Relaxed structures from a DFT study of an O vacancy near the interface of amorphous Al2O3 on monolayer WSe2

They can include metastable forms and reference structures, such as a clean host or a free molecule. Learned potentials proposed many of the starting structures, and made any amorphous part.

A periodic cell (Al128H16O199Se64W32, charge +2), relaxed in HSE06+D3(BJ):
439
Lattice="13.1978 11.4296 0 -13.1978 11.4296 0 0 0 19.3007" pbc="T T T"
Se 0.817 0.853 1.631
Se 2.455 3.698 1.608
Se -5.77 6.54 1.592
Se 4.117 6.538 1.574
Se 7.428 6.55 1.605
Se 0.8 6.557 1.626
Se -10.745 9.424 1.572
Se -7.436 9.421 1.557
Se -4.125 9.419 1.589
Se -0.842 9.429 1.611
Se 2.457 9.418 1.58
Se 5.771 9.422 1.579
Se 9.073 9.432 1.601
Se -9.09 12.285 1.585
Se -5.778 12.289 1.593
Se -2.483 12.286 1.633
Se 0.821 12.27 1.628
Se 4.117 12.279 1.596
Se 7.424 12.289 1.614
Se 10.714 12.297 1.638
Se -7.43 15.126 1.61
Se -4.134 15.136 1.646
Se 2.46 15.123 1.605
Se 5.771 15.121 1.613
Se 0.804 17.985 1.616
Se 4.118 17.965 1.569
Se -0.836 20.873 1.604
Se -4.143 3.717 1.654
Se -0.847 3.748 1.691
Se -2.482 6.576 1.656
Se -0.846 15.16 1.68
Se -2.477 17.996 1.654
W 4.115 8.449 3.216
W -9.086 8.453 3.204
W -5.796 8.461 3.219
W 7.415 8.467 3.24
W -10.722 11.321 3.245
W -7.438 11.325 3.227
W 5.763 11.324 3.248
W 2.478 17.031 3.246
W 5.764 17.037 3.248
W 0.816 19.908 3.244
W -2.497 2.764 3.303
W 0.826 2.76 3.292
W -4.141 5.619 3.292
W -0.842 5.634 3.316
W 2.479 5.602 3.252
W 5.763 5.608 3.251
W -2.489 8.482 3.276
W 0.817 8.478 3.253
W -4.149 11.318 3.254
W -0.832 11.322 3.276
W 2.478 11.316 3.25
W 9.062 11.328 3.273
W 12.367 11.332 3.281
W -9.09 14.179 3.257
W -5.786 14.176 3.276
W -2.494 14.182 3.303
W 0.827 14.182 3.285
W 4.11 14.179 3.262
W 7.41 14.182 3.287
W -4.138 17.039 3.289
W -0.833 17.052 3.304
W -2.475 19.912 3.263
Se 0.84 0.842 4.915
Se 2.481 3.711 4.931
Se -5.807 6.584 4.907
Se 0.846 6.575 4.904
Se 4.122 6.563 4.891
Se 7.399 6.576 4.914
Se -10.707 9.403 4.874
Se -7.458 9.411 4.855
Se -4.175 9.407 4.885
Se -0.827 9.424 4.923
Se 2.493 9.399 4.882
Se 5.739 9.406 4.874
Se 9.065 9.408 4.889
Se -9.074 12.266 4.9
Se -5.803 12.258 4.907
Se -2.507 12.254 4.923
Se 0.834 12.268 4.91
Se 4.119 12.271 4.908
Se 7.401 12.264 4.924
Se 10.706 12.282 4.933
Se -7.446 15.133 4.914
Se -4.15 15.13 4.947
Se -0.825 15.133 4.949
Se 2.476 15.141 4.926
Se 5.75 15.143 4.92
Se -2.49 18.016 4.937
Se 0.845 18.004 4.897
Se 4.12 17.997 4.885
Se -0.821 20.854 4.918
Se -4.152 3.711 4.952
Se -0.83 3.711 4.957
Se -2.501 6.594 4.952
H 1.625 10.935 6.974
H -11.419 10.957 7.048
H 1.308 18.797 7.036
H 1.307 7.279 7.066
H 7.91 8.68 7.275
H -3.623 6.048 7.404
O 7.413 9.449 7.549
H -3.938 17.676 7.464
O -0.736 0.652 7.713
O 9.887 10.585 7.73
O -0.864 12 7.699
H -5.848 8.429 7.752
O -6.265 9.304 7.791
O -3.499 10.176 7.758
O 1.413 10.425 7.759
O -11.69 10.515 7.854
O 1.325 13.745 7.872
O -3.767 5.318 8.007
O 3.991 7.14 7.999
O 1.2 7.455 8.012
Al -2.57 11.717 8.01
O -4.022 16.91 8.031
O 1.235 18.99 7.983
O 1.403 2.541 8.082
O 4.167 19.019 8.114
O -6.353 6.196 8.203
Al 10.714 12.281 8.157
O -4.066 12.487 8.201
O 8.967 12.693 8.242
O -7.052 16.736 8.234
Al 8.207 11.01 8.313
O -1.387 17.574 8.297
O -1.826 2.837 8.438
O -1.109 8.841 8.389
Al 5.843 9.607 8.422
Al -5.184 10.794 8.37
O -6.589 11.794 8.363
O 4.29 13.434 8.36
O -8.902 13.619 8.404
Al -0.297 13.639 8.435
O -1.578 14.761 8.366
O 7.046 14.868 8.408
O -1.061 20.513 8.4
O -1.142 5.71 8.465
Al -7.933 9.034 8.512
O 4.181 10.264 8.52
O 6.414 11.341 8.477
O -6.141 14.552 8.465
O 4.363 16.242 8.532
Al -0.189 2.183 8.554
O -8.984 10.432 8.648
Al -0.228 10.472 8.577
Al -7.8 15.029 8.637
Al -0.171 22.066 8.607
Al -0.429 7.217 8.746
Al 5.338 14.816 8.728
Al -0.435 18.881 8.717
Al -2.389 16.239 8.833
Al -5.311 5.038 8.904
Al 5.327 6.67 8.923
Al -5.416 16.173 8.881
Al 5.315 17.83 8.912
Al -2.374 4.557 8.958
Al 2.645 7.169 9.027
Al 10.581 9.668 9.045
Al 4.812 11.872 9.043
Al -8.159 12.017 8.974
Al 2.558 13.509 8.989
Al 2.665 18.816 9.027
Al -2.667 9.374 9.083
Al 2.451 10.203 9.239
Al -4.864 13.625 9.176
Al -10.558 13.657 9.202
Al 8.237 13.873 9.241
Al -10.74 10.374 9.393
O 6.049 8.229 9.512
O -1.833 10.943 9.628
O -3.961 15.109 9.59
O -3.898 3.716 9.73
O 11.361 11.205 9.697
O 2.27 5.673 9.837
O -7.358 8.084 9.84
O 2.759 11.903 9.846
O -3.381 19.762 9.826
O -3.404 8.111 9.945
O 2.297 17.329 9.882
O 0.744 10.05 10.006
O -10.466 12.024 9.996
O 2.858 8.615 10.13
O -4.77 10.37 10.086
O 8.477 10.551 10.057
O 0.723 21.625 10.08
O -0.055 13.174 10.196
O -8.377 15.406 10.227
Al 3.583 16.089 10.201
O 2.836 20.16 10.198
O -0.085 1.751 10.306
O 2.454 14.626 10.384
O 0.063 7.318 10.487
O 5.203 14.872 10.538
O 0.052 18.874 10.458
O 4.97 6.321 10.63
O 7.6 13.13 10.643
O -5.696 16.498 10.646
O -2.625 16.96 10.626
O 2.368 3.124 10.715
O -5.64 5.068 10.724
O 5.032 12.099 10.748
O -8.104 12.257 10.737
O -5.331 12.967 10.692
O 4.899 17.39 10.67
O -2.586 5.477 10.764
Al 3.306 4.674 11.046
Al 0.925 5.834 11.047
Al 8.587 9.016 11.052
Al -1.202 12.115 11.111
Al 0.975 17.442 11.112
Al -4.645 8.889 11.157
Al 11.887 12.185 11.194
O 0.036 15.908 11.224
Al -2.524 18.72 11.23
O -0.044 4.372 11.321
Al 5.722 7.793 11.33
Al -4.037 15.914 11.27
Al -4.036 4.509 11.418
Al -2.492 7.219 11.362
Al -0.012 9.162 11.354
Al 8.523 11.743 11.445
Al -0.058 20.685 11.376
Al -7.507 7.658 11.498
Al -4.499 11.554 11.465
Al 0.891 14.24 11.465
Al -7.317 16.247 11.508
Al 0.81 2.699 11.641
Al 3.431 12.127 11.6
O -2.895 12.343 11.611
Al -6.807 12.976 11.644
Al 6.042 13.279 11.596
Al 5.977 16.191 11.642
Al -9.736 12.118 11.666
O 10.164 12.425 11.695
O -1.772 20.3 11.723
O -1.697 8.81 11.768
Al 2.96 8.82 11.879
O 6.902 8.994 11.863
O -4.174 18.898 11.873
O -6.295 8.894 12.018
Al 2.949 20.157 11.988
O -4.105 7.429 12.062
O -2.789 14.948 12.146
Al -1.498 16.176 12.123
O -0.515 10.821 12.209
O -2.835 3.511 12.324
Al -1.515 4.704 12.271
O 2.193 5.762 12.257
O 3.472 10.47 12.342
O -0.669 22.269 12.295
O -4.024 10.047 12.43
O -9.628 10.413 12.381
O 1.819 12.53 12.445
O -6.785 14.613 12.353
O 4.383 8.054 12.545
O 1.313 8.733 12.516
O 9.054 10.114 12.468
O 1.955 17.67 12.493
O 1.266 20.33 12.546
O -8.866 7.843 12.633
O 7.033 11.802 12.573
O -11.457 12.404 12.581
O -0.669 13.283 12.62
O -1.595 17.913 12.626
O -0.732 1.842 12.705
O 4.322 4.532 12.656
O -6.825 6.381 12.667
O 6.31 6.437 12.678
O -1.531 6.453 12.734
O -6.042 11.683 12.653
O 6.544 14.713 12.652
O 4.272 13.341 12.77
O -9.043 13.218 12.9
O 1.782 14.93 13.019
O 4.47 16.235 13.041
O -4.537 16.588 13.042
Al -2.338 9.968 13.085
Al 10.821 10.032 13.078
Al -2.602 13.378 13.13
Al -5.186 18.231 13.062
O 1.704 3.385 13.184
O -4.535 5.154 13.191
Al -5.183 6.789 13.193
Al 10.532 13.355 13.291
Al 0.305 11.963 13.441
Al 0.217 0.496 13.53
Al 7.36 9.797 13.47
Al -6.008 9.69 13.606
O -4.509 13.672 13.602
Al -8.022 14.55 13.723
Al 2.598 16.573 13.694
Al 2.745 4.92 13.76
Al 5.036 6.995 13.829
Al 2.724 13.439 13.848
O 8.682 13.648 13.838
O -0.979 15.739 13.777
Al 4.933 17.937 13.81
O -0.974 4.294 13.915
Al -10.56 13.348 13.931
Al 5.206 14.687 13.927
O -2.393 11.499 14.02
Al -9.332 10.434 14.126
Al 3.891 10.43 14.062
O 10.754 11.536 14.083
Al 7.443 12.472 14.141
Al -5.049 15.281 14.062
O 7.805 8.111 14.238
Al 8.1 15.276 14.182
Al -1.442 7.084 14.343
Al 1.157 8.968 14.254
Al -5.539 12.414 14.255
Al 0.477 14.995 14.312
Al -1.455 18.511 14.254
Al 1.122 20.404 14.286
O -5.428 8.067 14.366
O -2.26 8.703 14.422
O -2.274 20.132 14.369
Al 0.483 3.592 14.499
O 5.535 10.03 14.504
O 3.721 6.167 14.622
O -7.701 9.997 14.621
O 0.497 10.562 14.642
O -6.689 15.702 14.67
O 0.418 21.968 14.733
O -10.378 9.14 14.837
O 2.869 9.105 14.775
O -5.273 10.763 14.793
O 7.882 10.914 14.785
O 3.281 11.914 14.813
O -7.05 13.196 14.831
O 0.944 13.318 14.798
O 3.494 17.678 14.821
O 0.864 1.857 14.932
O 3.646 3.315 14.865
O 0.178 7.666 14.943
O -9.969 11.896 14.922
O 6.077 13.257 14.93
O -2.285 13.775 14.906
O 3.642 14.648 14.926
O 6.523 15.75 14.89
O 0.143 19.072 14.928
O 1.395 16.325 15.026
O -2.25 2.335 15.069
O 1.472 4.97 15.081
Al -1.987 15.492 15.24
Al -1.997 4.072 15.369
O -2.213 17.343 15.402
O -2.188 5.939 15.498
O -7.42 6.94 15.481
O 5.714 7.298 15.483
Al -2.559 12.112 15.671
O -3.984 15.565 15.655
O -3.951 4.164 15.79
Al 10.58 12.08 15.775
Al 7.514 7.749 15.988
Al -5.718 7.671 16.092
Al -2.678 9.024 16.15
O -4.413 12.652 16.089
Al -2.673 20.395 16.108
O -0.461 15.054 16.195
O -0.367 3.657 16.296
Al 4.343 6.455 16.253
Al 5.753 10.199 16.282
Al 4.309 17.879 16.343
Al -7.504 10.171 16.408
Al -6.628 16.102 16.379
O -3.85 7.777 16.521
O 9.876 10.484 16.542
Al 0.188 10.635 16.474
Al -5.025 10.871 16.525
Al 8.188 10.936 16.539
O -0.939 12.024 16.454
O 8.915 12.64 16.461
Al -3.682 17.386 16.516
O -3.851 19.159 16.471
Al 3.616 3.539 16.648
Al 2.988 8.968 16.597
O -3.299 10.577 16.605
Al 3.196 11.945 16.587
O 12.18 11.92 16.575
Al -7.18 13.189 16.59
Al 0.349 13.35 16.642
Al 6.529 16.177 16.579
O -5.539 17.446 16.578
Al 0.138 21.987 16.556
Al 0.187 1.825 16.683
Al -3.627 6.008 16.655
Al -10.222 8.99 16.653
Al -10.061 11.971 16.681
Al 6.026 13.226 16.698
Al 3.541 14.891 16.676
Al 0.828 16.229 16.676
Al 0.919 4.894 16.762
Al 0.158 7.871 16.768
O -6.098 9.236 16.849
O 7.164 9.292 16.78
Al -4.34 14.222 16.838
Al 0.151 19.225 16.758
O 4.854 4.851 16.867
O -5.481 6.01 16.873
O -1.072 9.139 16.872
O 1.315 9.232 16.939
O 4.056 10.368 16.878
O -1.096 20.474 16.893
O -9.188 10.416 16.984
O 1.503 11.938 17.029
Al 8.888 14.272 17.005
O 4.738 16.233 16.99
O 1.29 20.601 16.997
O -6.645 11.604 17.052
O 6.536 11.614 17.052
O -11.757 11.94 17.131
O -8.911 13.342 17.077
O 4.275 13.305 17.138
O -6.112 14.545 17.133
O 3.481 7.495 17.246
O 1.896 14.912 17.247
O 7.086 14.572 17.265
O 2.103 3.776 17.402
O 0.43 17.699 17.435
O 3.702 19.074 17.354
O 0.289 6.328 17.463
O -3.052 14.149 17.986
O -3.095 16.723 18.01
O -3.001 2.947 18.142
O -2.814 5.506 18.12
H -1.903 5.812 18.17
H -1.48 2.392 18.347
H -2.847 3.903 18.344
H -1.414 13.676 18.266
H -2.915 15.088 18.255
O -0.496 2.163 18.41
O -0.428 13.573 18.365
H -2.783 17.31 18.7
H -0.133 14.282 18.949
H -0.094 2.851 18.953

A periodic cell (Al128H16O199Se64W32, charge +1, net moment 1 μB), relaxed in HSE06+D3(BJ):
439
Lattice="13.1978 11.4296 0 -13.1978 11.4296 0 0 0 19.3007" pbc="T T T"
Se -5.944 6.429 1.639
Se 3.937 6.406 1.639
Se -7.61 9.307 1.619
Se -4.302 9.305 1.642
Se 2.279 9.288 1.632
Se 5.585 9.299 1.625
Se 8.895 9.309 1.649
Se 3.943 12.158 1.637
Se 2.288 15.009 1.638
Se 0.624 17.868 1.648
Se 3.942 17.853 1.614
Se 2.28 20.734 1.629
Se 0.648 0.73 1.681
Se -1.019 3.626 1.736
Se 2.288 3.582 1.672
Se 0.628 6.431 1.675
Se 7.238 6.421 1.653
Se -2.655 6.459 1.705
Se -1.014 9.303 1.654
Se 0.65 12.147 1.662
Se -9.261 12.172 1.654
Se -5.954 12.17 1.655
Se -2.658 12.167 1.673
Se 7.252 12.17 1.656
Se 10.543 12.179 1.685
Se -7.613 15.008 1.665
Se -4.317 15.018 1.685
Se -1.029 15.046 1.71
Se 5.6 15.005 1.652
Se 8.887 15.028 1.693
Se -2.664 17.882 1.681
Se -1.016 20.745 1.652
W -2.669 2.649 3.35
W 0.651 2.639 3.341
W -4.315 5.5 3.334
W 2.291 5.484 3.321
W 5.583 5.478 3.319
W -9.261 8.33 3.26
W -5.968 8.344 3.276
W 0.637 8.345 3.304
W 3.934 8.322 3.268
W 7.23 8.342 3.28
W -2.662 8.367 3.321
W -10.899 11.2 3.304
W -7.61 11.205 3.293
W -4.316 11.201 3.309
W -1 11.204 3.312
W 2.304 11.196 3.292
W 5.59 11.207 3.29
W 8.885 11.208 3.317
W 12.196 11.208 3.325
W -9.259 14.068 3.33
W -5.967 14.064 3.326
W -2.668 14.066 3.337
W 0.652 14.066 3.311
W 3.935 14.062 3.297
W 7.24 14.066 3.327
W -4.312 16.922 3.328
W -1.013 16.939 3.335
W 2.293 16.915 3.283
W 5.588 16.92 3.29
W -2.657 19.784 3.312
W 0.637 19.775 3.29
W -1.009 5.516 3.364
Se -7.632 9.284 4.916
Se -4.341 9.289 4.941
Se 2.309 9.278 4.929
Se 5.558 9.286 4.912
Se 8.873 9.283 4.934
Se 0.665 12.158 4.938
Se 3.945 12.157 4.949
Se 3.937 17.868 4.931
Se 2.308 20.701 4.925
Se 0.664 0.724 4.959
Se -1.003 3.594 5.004
Se 2.3 3.594 5
Se 3.938 6.437 4.963
Se -5.981 6.458 4.952
Se -2.672 6.477 4.989
Se 0.655 6.456 4.986
Se 7.23 6.457 4.96
Se -1.001 9.309 4.964
Se -9.25 12.148 4.966
Se -5.968 12.146 4.964
Se -2.661 12.146 4.964
Se 7.228 12.152 4.963
Se 10.537 12.16 4.973
Se -7.618 15.017 4.996
Se -4.319 15.016 4.989
Se -0.998 15.019 4.976
Se 2.298 15.025 4.958
Se 5.575 15.023 4.958
Se 8.873 15.027 4.999
Se -2.664 17.89 4.979
Se 0.657 17.87 4.95
Se -0.998 20.727 4.959
H 7.534 9.153 7.06
H 1.758 11.269 7.133
H 1.46 19.55 7.11
H -11.417 11.227 7.153
H 1.754 8.141 7.268
H -3.553 6.373 7.505
H -3.867 17.704 7.55
O 7.028 9.758 7.615
O -0.766 0.708 7.715
H -5.801 8.557 7.706
O 9.767 10.447 7.734
O -0.802 12.08 7.714
O -6.218 9.43 7.788
O -3.389 10.183 7.771
O 1.567 10.615 7.813
O -11.656 10.611 7.853
O 1.408 13.744 7.907
O 1.462 2.403 8.05
O -3.656 5.566 8.006
O 4.416 7.736 8.021
Al -2.503 11.758 8.021
Al 10.709 11.994 8.049
O -3.902 16.87 8.016
O 1.343 19.123 7.968
O 1.601 7.722 8.122
O 4.245 19.084 8.098
O -6.257 6.285 8.195
O -4.027 12.476 8.178
O 9.18 12.729 8.222
O -6.762 16.923 8.163
O -0.896 8.98 8.337
Al 8.125 11.142 8.341
O 7.08 14.989 8.296
O -1.3 17.632 8.305
O -1.01 20.53 8.344
O -1.521 3.294 8.402
O -1.011 6.044 8.446
Al 5.479 9.165 8.351
Al -5.071 10.823 8.388
O 6.743 12.232 8.424
O 4.311 13.519 8.373
O -6.236 14.604 8.407
O -1.473 14.827 8.367
Al -0.17 2.28 8.529
Al -7.88 9.091 8.514
O -6.422 11.952 8.522
O -8.854 13.591 8.509
Al -0.218 13.694 8.457
Al -7.911 15.179 8.455
O 4.426 16.325 8.513
O -8.9 10.506 8.645
O 4.372 10.487 8.584
Al -0.101 10.61 8.613
Al -0.143 22.113 8.628
Al -0.103 7.421 8.72
Al 5.396 14.887 8.674
Al -0.325 18.926 8.692
Al -5.201 5.078 8.839
Al -5.319 16.105 8.836
Al -2.299 16.283 8.796
Al -2.209 4.822 8.88
Al 5.555 6.689 8.918
Al 5.406 17.889 8.89
Al -2.485 9.387 9.042
Al 10.598 9.565 9.004
Al 5.13 12.046 8.987
Al -8.07 12.068 9.033
Al 2.636 13.555 9.046
Al 2.754 18.876 9.022
Al -5.08 13.496 9.077
Al 8.188 13.846 9.082
Al 3.043 7.312 9.215
Al -10.511 13.661 9.205
Al 2.551 10.376 9.339
Al -10.698 10.426 9.402
O -3.906 3.781 9.529
O -3.985 14.969 9.514
O 6.332 8.166 9.626
O -1.742 10.993 9.639
O 11.372 11.128 9.642
O 2.258 5.796 9.721
O -7.286 8.149 9.832
O 2.349 17.389 9.85
O -3.442 19.744 9.789
O -3.275 8.18 9.931
O 0.835 10.127 10.044
O 2.756 12.018 9.983
O -4.714 10.401 10.104
O 8.35 10.603 10.052
O -10.449 12.046 10.056
O 0.758 21.621 10.067
O 3.066 8.844 10.211
O -0.001 13.226 10.223
O -8.261 15.61 10.211
Al 3.648 16.156 10.178
O 2.923 20.221 10.195
O -0.065 1.753 10.276
O 4.53 6.625 10.368
O 2.501 14.724 10.4
O 0.146 18.907 10.435
O 0.198 7.441 10.513
O 5.286 14.94 10.506
O -5.626 16.387 10.624
O -2.621 16.92 10.586
O 4.956 17.462 10.648
O 2.426 3.233 10.662
O -5.579 5.113 10.686
O -2.517 5.509 10.7
O 5.126 12.192 10.727
O -5.284 12.984 10.733
O 7.776 13.294 10.688
O -8.064 12.199 10.804
Al 3.371 4.854 10.9
Al 0.96 5.878 10.975
Al 8.457 9.029 10.984
Al -4.558 8.914 11.137
Al -1.135 12.148 11.135
Al 1.037 17.471 11.095
Al -3.97 4.454 11.236
Al 11.921 12.176 11.157
Al -3.982 15.77 11.172
O 0.075 15.951 11.232
Al -2.591 18.716 11.193
O -0.004 4.418 11.292
Al -2.409 7.252 11.328
Al 5.676 7.824 11.337
Al 0.077 9.207 11.376
Al 8.548 11.781 11.428
Al -0.03 20.664 11.352
Al -7.436 7.706 11.491
Al -4.424 11.572 11.474
Al 0.952 14.3 11.469
Al -7.138 16.065 11.544
Al 0.848 2.754 11.577
Al 3.546 12.181 11.636
O -2.826 12.342 11.642
Al 6.185 13.332 11.559
Al 6.042 16.261 11.584
O -1.764 20.284 11.646
Al -9.711 12.116 11.703
O 10.221 12.371 11.68
Al -6.75 12.896 11.674
O -1.612 8.839 11.789
O -4.237 18.912 11.803
O 6.82 9.048 11.92
O -4.032 7.443 12.017
O -6.213 8.915 12.008
Al 3.069 8.903 11.974
Al 3.004 20.18 11.988
O -2.739 14.926 12.148
Al -1.478 16.188 12.115
O -2.797 3.48 12.181
Al -1.506 4.715 12.215
O 2.259 5.729 12.178
O -0.451 10.854 12.237
O -0.645 22.252 12.253
O 6.339 6.398 12.379
O 9.037 10.099 12.419
O -9.583 10.423 12.411
O 3.633 10.527 12.408
O -6.789 14.512 12.386
O 1.405 8.81 12.546
O -3.967 10.055 12.451
O 7.064 11.911 12.545
O 1.899 12.533 12.511
O 2.017 17.689 12.478
O 1.309 20.338 12.526
O -8.804 7.87 12.624
O 4.374 7.932 12.597
O -11.425 12.39 12.585
O 6.602 14.789 12.643
O -1.636 17.919 12.591
O -0.697 1.838 12.682
O -6.757 6.407 12.652
O -1.473 6.465 12.705
O -5.971 11.653 12.692
O -0.611 13.304 12.651
O 4.518 4.762 12.756
O 4.32 13.412 12.796
O -9.058 13.287 12.898
Al 10.808 10.032 13.008
O 1.819 14.955 13.032
O 4.513 16.269 13.016
O -4.535 16.567 13.027
Al -5.203 18.193 12.985
Al -2.27 9.989 13.096
O 1.691 3.381 13.156
O -4.457 5.145 13.156
Al -5.091 6.783 13.161
Al -2.536 13.366 13.164
Al 10.57 13.369 13.242
Al 0.237 0.478 13.49
Al 7.379 9.725 13.499
Al 0.38 11.989 13.459
Al 4.938 6.516 13.605
Al -5.877 9.705 13.586
O -4.462 13.671 13.636
Al 2.652 16.601 13.694
Al 2.634 4.913 13.757
O 8.719 13.668 13.799
Al -7.983 14.513 13.785
O -0.949 15.763 13.778
Al 4.998 17.965 13.797
O -1.032 4.267 13.868
Al -10.568 13.351 13.934
Al 2.766 13.469 13.878
Al 5.206 14.718 13.908
Al 7.95 15.238 13.902
O -2.358 11.518 14.042
O 10.779 11.515 14.05
Al -9.28 10.429 14.149
Al 3.962 10.49 14.135
Al 7.504 12.465 14.14
Al -4.949 15.29 14.11
O 7.837 8.051 14.192
Al -1.444 18.52 14.216
Al -1.385 7.1 14.321
O -5.322 8.069 14.345
Al 1.214 9.014 14.278
Al -5.496 12.416 14.29
Al 0.516 15.03 14.318
O -2.256 20.139 14.312
Al 1.158 20.408 14.264
Al 0.41 3.536 14.45
O -2.2 8.723 14.426
O 3.543 6.175 14.649
O -7.645 10.009 14.629
O 5.576 10.041 14.585
O 0.536 10.597 14.679
O 7.935 10.891 14.748
O -6.622 15.664 14.666
O 0.45 21.969 14.707
O 3.643 3.334 14.85
O -10.345 9.137 14.832
O 2.908 9.182 14.81
O -5.21 10.771 14.825
O 0.981 13.355 14.828
O 3.565 17.689 14.82
O 0.887 1.849 14.922
O 0.237 7.696 14.932
O -9.931 11.904 14.918
O 3.338 11.977 14.863
O -7.035 13.172 14.854
O 6.141 13.277 14.918
O -2.228 13.787 14.938
O 3.678 14.7 14.941
O 6.547 15.775 14.863
O 0.164 19.077 14.887
O -2.229 2.326 15.018
O 1.355 4.943 15.023
O 1.426 16.374 15.017
O 5.822 6.922 15.243
Al -1.937 15.512 15.258
Al -2.02 4.081 15.357
O -7.358 7.004 15.449
O -2.166 17.361 15.392
O -2.098 5.978 15.5
Al -2.532 12.114 15.698
Al 10.613 12.084 15.73
O -3.922 15.574 15.675
O -3.798 4.209 15.93
Al 7.522 7.671 15.923
Al -2.655 20.405 16.049
Al -5.64 7.678 16.073
O -4.366 12.665 16.137
Al 4.38 6.458 16.16
Al -2.625 9.022 16.156
O -0.398 15.075 16.207
O -0.401 3.629 16.28
Al 4.4 17.905 16.333
Al -7.457 10.166 16.407
Al 5.763 10.191 16.352
O 8.941 12.647 16.407
Al -6.626 16.149 16.362
O -3.83 19.167 16.403
O -3.783 7.773 16.537
O 9.903 10.485 16.526
Al 0.227 10.635 16.507
Al 8.223 10.928 16.501
O -0.917 12.019 16.488
Al -3.613 17.414 16.539
Al 0.162 21.993 16.526
Al 3.62 3.539 16.638
Al -10.194 8.984 16.647
Al 3.052 9.021 16.615
O -3.253 10.574 16.624
Al -4.982 10.863 16.558
O 12.206 11.928 16.552
Al 3.232 12.01 16.631
Al -7.152 13.194 16.619
Al 0.339 13.344 16.626
Al 6.628 16.168 16.559
Al 0.217 1.83 16.683
Al 0.882 4.864 16.72
Al -3.549 5.987 16.674
O 7.147 9.212 16.732
Al -10.031 11.966 16.676
Al 6.097 13.228 16.686
Al 3.632 14.954 16.698
Al 0.894 16.267 16.679
O -5.465 17.42 16.666
Al 0.156 19.236 16.715
O 4.845 4.848 16.844
Al 0.206 7.87 16.757
O -1.08 20.489 16.84
O -5.427 6.027 16.858
O -1.015 9.147 16.881
O -6.04 9.239 16.851
O 4.078 10.442 16.938
Al -4.319 14.246 16.872
O 1.372 9.223 16.97
O -9.153 10.411 16.975
Al 8.966 14.271 17.008
O 4.847 16.272 16.987
O 1.311 20.594 16.971
O -6.609 11.605 17.072
O 6.598 11.602 17.056
O -11.73 11.931 17.116
O 1.529 11.975 17.054
O -8.893 13.348 17.076
O -6.096 14.57 17.125
O 3.78 7.627 17.204
O 4.348 13.351 17.151
O 2.075 3.738 17.339
O 7.157 14.569 17.251
O 2.014 15.049 17.3
O 3.733 19.07 17.346
O 0.356 17.709 17.423
O 0.385 6.333 17.451
O -3.049 14.225 18.041
O -2.874 16.824 18.008
O -2.974 2.884 18.22
O -2.747 5.503 18.158
H -2.001 17.176 18.194
H -1.855 5.845 18.261
H -1.354 13.745 18.321
H -2.886 15.168 18.276
O -0.454 2.149 18.417
H -1.445 2.368 18.375
H -2.803 3.84 18.398
O -0.371 13.61 18.373
H -0.046 2.812 18.984
H -0.019 14.283 18.966
